We ran r2SCAN+rVV10, from the optical spectrum on Ta2Se [P4/nmm] and found that its free-carrier plasma frequency ωp is 2.88 eV.
When La2MoN3 [Immm] is calculated with r2SCAN, from the optical spectrum, the free-carrier plasma frequency ωp is 3.46 eV.